First-principles data

DFT (r2SCAN) predicts that a Zn atom (bonded to 4 O; 2.88 Å from the defect) at an O vacancy (charge +2; the missing O was bonded to 1 In, 2 Ga and 1 Zn; nearest metals Ga at 2.3 Å, In at 2.4 Å, Ga at 2.5 Å, Ga at 2.8 Å and Zn at 2.9 Å) in InGaZnO₄ in the amorphous phase (remark: not checked against measurements; a learned potential made the glass; without the cell's charged background, about 0.2 eV higher per unit of positive charge; with the core hole its sign may differ) has an initial-state ΔBE(Zn 1s) vs. the Zn mean in the defect-free film of 0.48 eV and a ΔE_B(Zn 1s, initial state) with respect to the same site in the defect-free cell of 0.52 eV.